Within PET-OMat-S (machine-learned potential), ScAgV2O7 in C2 (-2.4% uniaxial strain along [100]) is found to have an average volume per atom of 14 Å3/atom.
Within PET-OMAD-S+D3(BJ) (machine-learned potential), In5Ga2AlN8 in P3m1 is found to have an average volume per atom of 14 Å3/atom.
Ba2PbWO6 in #12 was studied in DFT-r2SCAN, where its average volume per atom equals 16 Å3/atom.
Within DFT-r2SCAN, La2Y3LuO9 in #156 is found to have an average volume per atom of 14 Å3/atom.